Calculated properties

Task: estimate the PBEsol result for LiIrS₂ (space group R3̄m) (remark: without LO-TO splitting).
Answer: highest phonon wavenumber at q = 0 (without LO–TO splitting) 340 cm^-1

Task: estimate the PET-OMat-S (machine-learned potential) result for Sc₃In₂Al₂N₇ (space group R3̄m) ((0001) in-plane biaxial strain of -1%).
Answer: lowest Γ-point phonon frequency excluding acoustic modes (imaginary reported as negative) 73.19 cm^-1

Task: estimate the PBEsol result for B₃P₂Sb (space group P3m1) (+1% (0001) biaxial strain, out-of-plane dimension fixed).
Answer: strain energy E_s 3.008 meV per atom and mean in-plane stress σ_∥ (positive = tensile) 3.519 GPa

Task: estimate the r2SCAN result for OsGa₃ (space group P4₂/mnm) ((001) in-plane biaxial strain of -2.4%) (remark: without LO-TO splitting).
Answer: highest phonon wavenumber at q = 0 (without LO–TO splitting) 346 cm^-1

Task: estimate the PET-MAD-S 1.6+D3(BJ) (machine-learned potential) result for Ag₂CdPbS₄ (space group I4̄2m).
Answer: atomic volume 25.0 A^3/atom

Q: What does HSE06 give for Pt3SiGe (space group Cmcm)?
A: The bulk modulus is 207 GPa.

Task: estimate the r2SCAN result for ordered In₀.₅Al₀.₅S (space group C2/c).
Answer: polycrystalline shear modulus in the Voigt-Reuss-Hill approximation 10.73 GPa, modulus of elasticity (Hill average) 27.70 GPa, Poisson's ratio (Voigt–Reuss–Hill average) 0.291, polycrystalline longitudinal elastic wave velocity v_l 3.249 km s⁻¹ and transverse wave speed c_T in a polycrystalline solid 1.764 km s⁻¹

Task: estimate the HISS result for KGaPo₂ (space group I4/mcm) (remark: without LO-TO splitting).
Answer: highest phonon wavenumber at q = 0 (without LO–TO splitting) 211 cm^-1

Q: What does HSE06 give for Na3Li3H4At2 (space group C222)?
A: The calculated band gap is 3.92 eV.

Task: estimate the MACE-MPA-0 (machine-learned potential) result for BaY2Se3 (space group P-3m1).
Answer: polycrystalline shear modulus in the Voigt-Reuss-Hill approximation 31.83 GPa, modulus of elasticity (Hill average) 81.10 GPa, single-crystal elastic constant C11 99.30 GPa, single-crystal elastic constant C12 32.95 GPa, single-crystal elastic constant C13 46.75 GPa and single-crystal elastic constant C33 86.63 GPa

Task: estimate the PBEsol result for HfZr₄WN₆ (space group P3m1) (remark: doubtful).
Answer: phonon contribution to the basal-plane electrical resistivity at 300 K 92.57 μΩ·cm, phonon-limited electrical resistivity ρ_c at 300 K 76.88 μΩ·cm, electron-phonon interaction constant lambda 0.413 and electronic mean free path ℓ at 300 K 6.185 nm

Q: What does HSE06 give for Co₄Ti₃Fe (space group Im3̄m) (remark: doubtful: it includes the strain energy of another functional's geometry)?
A: The formation energy is -0.47 eV atom⁻¹.

Task: estimate the WC result for PdNi2Al (space group P4/mmm) (-1.5% uniaxial strain along [001], other dimensions held).
Answer: magnetic moment 0.10 μB per atom

Task: estimate the HSE06 result for ScInS₂ (space group P6₃/mmc) ((0001) in-plane biaxial strain of -4.5%).
Answer: strain energy E_s 34.33 meV per atom and mean in-plane stress σ_∥ (positive = tensile) -5.831 GPa

Q: What does r2SCAN give for V₂Zn₅Fe (space group C222)?
A: The crystal density is 7.495 g/cm3, the b-axis length is 5.994 Å and the unit-cell edge length c is 5.979 Å.

Q: What does PBEsol give for ordered Mg₀.₂₅Cd₀.₂₅Zn₀.₅Te (space group R3m)?
A: The formation energy is -0.48 eV atom⁻¹.